Calculated properties

SrAu₂In₂ (I4/mmm, #139) was studied in DFT (r2SCAN), where its magnitude of CQ(In) equals 73.2 MHz and its position of the highest-frequency peak in the indium NQR spectrum equals 12.2 MHz.
Within DFT (r2SCAN), ZrTi₂Cu₂Zn₂ (C2/m, #12) is found to have a magnitude of CQ(Ti) of 3.49 MHz, a position of the highest-frequency peak in the titanium NQR spectrum of 0.670 MHz, a principal EFG component Vzz at the Cu site of -1.72 ×10²¹ V/m², an electric field gradient asymmetry η at the copper nucleus of 0.77, a magnitude of CQ(Cu) of 9.15 MHz and a position of the highest-frequency peak in the copper NQR spectrum of 5.01 MHz.
Within r²SCAN+U+rVV10 shifted to the HSE06 gap, Ag2MnSnCl6 (R-3) is found to have a n(0) of 2.02, an optical dielectric constant of 4.10, a n at 589 nm of 2.10, a long-wavelength birefringence of 0.009, a birefringence at 589 nm of 0.013 and a reciprocal dispersive power of 19.
ScMoGa (Imma, #74) was studied in DFT (r2SCAN), where its principal EFG component Vzz at the Sc site equals -1.39 ×10²¹ V/m², its electric field gradient asymmetry η at the scandium nucleus equals 0.08, its magnitude of CQ(Sc) equals 7.38 MHz, its position of the highest-frequency peak in the scandium NQR spectrum equals 1.58 MHz, its principal EFG component Vzz at the Mo site equals 7.03 ×10²¹ V/m² and its electric field gradient asymmetry η at the molybdenum nucleus equals 0.20.
Within r²SCAN+U, K₂AgPuCl₈ (P-1, #2) is found to have a principal EFG component Vzz at the K site of 1.30 ×10²¹ V/m², an electric field gradient asymmetry η at the potassium nucleus of 0.38, a magnitude of CQ(K) of 1.89 MHz, a position of the highest-frequency peak in the potassium NQR spectrum of 0.967 MHz, a principal EFG component Vzz at the Ag site of -5.21 ×10²¹ V/m² and an electric field gradient asymmetry η at the silver nucleus of 0.53.
Fe₃(PO₄)₂(OH)₃ (Pbcn, #60) was studied in r²SCAN+U, where its hole mass parallel to the c-axis equals 5.3 m0, its a-axis hole effective mass equals 30 m0 and its hole eff. mass (b direction) equals 35 m0.
SrCuAlTe3 (P21/m) was studied in r²SCAN+rVV10, where its B/G equals 1.75, its compressional wave velocity equals 3.72 km/s, its transverse wave speed cT equals 2.12 km/s, its average speed of sound equals 2.35 km/s, its Debye temperature θD equals 232 K and its κph,min equals 0.49 W/(m·K).
Ti₄IrN₂ (Cmcm, #63) was studied in DFT (r2SCAN), where its ΔHf equals -1.46 eV per atom.
TlCaAsI₆ (P312, #149) was studied in r²SCAN+rVV10, where its magnitude of CQ(I) equals 769 MHz and its position of the highest-frequency peak in the iodine NQR spectrum equals 223 MHz.
Within DFT (r2SCAN), Sc₂Pt₂Al₃Si (Cm, #8) is found to have a principal EFG component Vzz at the Si site of 1.28 ×10²¹ V/m² and an electric field gradient asymmetry η at the silicon nucleus of 0.56.
Ba₃MgRe₂N₆ (P-3m1, #164) was studied in DFT (r2SCAN), where its magnitude of CQ(Re) equals 2170 MHz, its position of the highest-frequency peak in the rhenium NQR spectrum equals 651 MHz, its principal EFG component Vzz at the N site equals 5.52 ×10²¹ V/m², its electric field gradient asymmetry η at the nitrogen nucleus equals 0.40, its magnitude of CQ(N) equals 2.73 MHz and its position of the highest-frequency peak in the nitrogen NQR spectrum equals 2.32 MHz.
Within r²SCAN+rVV10, Ba₄PtSBr₂ (P2/m, #10) is found to have a density of states at the Fermi level of 0.38 per eV per atom.
Within hybrid DFT (HSE06), Tl2Sn2Si2O7 (P-3m1) is found to have a calculated lowest direct bandgap of 3.70 eV, a calculated Eg (with SOC) of 2.96 eV and a calculated lowest direct bandgap including spin-orbit interaction of 3.63 eV.
AcCrSbO6 (Cc) was studied in r²SCAN+U, where its energy separation to the next valence band of the same spin equals 0.00 eV.
KInGa₂I₄ (P2/m, #10) was studied in r²SCAN+rVV10, where its calculated Eg equals 1.56 eV.
Within r²SCAN+rVV10, RbInIBr (P4/mmm) is found to have a mean atoms-in-molecules (AIM) charge on Rb of 0.81 e, a mean atoms-in-molecules (AIM) charge on In of 0.69 e, a mean atoms-in-molecules (AIM) charge on I of -0.73 e and a mean atoms-in-molecules (AIM) charge on Br of -0.77 e.
Within DFT (r2SCAN), Mn₂RhPt (P4/mmm, #123) is found to have a mean atoms-in-molecules (AIM) charge on Mn of 0.86 e, a mean atoms-in-molecules (AIM) charge on Rh of -0.61 e and a mean atoms-in-molecules (AIM) charge on Pt of -1.10 e.
Within r²SCAN+rVV10, GdSiTe₃ (R-3, #148) is found to have a Te 5p electron count per atom (filled states) of 4.4 and an occupied Te 5p band centre relative to the VBM of -1.71 eV.
Within DFT (r2SCAN), ScZrFe₁₀ (Pmmm, #47) is found to have a net magnetization of 1.60 T and a spin polarization of the density of states at the Fermi level of -38 %.
Within r²SCAN+U, BaMo₂O₂(P₂O₇)₂ (P2₁/c, #14) is found to have a highest spin moment in any atom-centred sphere of 0.43 Bohr magnetons and a stabilization energy of the best altermagnetic state over the best competing magnetic state of -0.2 meV per magnetic atom.
BaOs(PO₄)₂ (C2/m, #12) was studied in DFT (r2SCAN), where its calculated lowest direct bandgap equals 0.78 eV and its calculated Eg (with SOC) equals 0.64 eV.
Within DFT (r2SCAN), Ba₂ZnIn₂ (C2/m, #12) is found to have an ε′(633 nm) of 1.8 and an ε″(633 nm) of 16.
Within DFT (r2SCAN), RbZn(SO4)Cl (P21/c) is found to have a B/G of 1.73, a compressional wave velocity of 3.31 km/s, a transverse wave speed cT of 1.89 km/s, an average speed of sound of 2.10 km/s, a Debye temperature θD of 238 K and a κph,min of 0.57 W/(m·K).
Within DFT (r2SCAN), PdPtCu3 (C2/m) is found to have an interband ε2 at 3 eV of 10 and an interband ε2 at 5 eV of 5.3.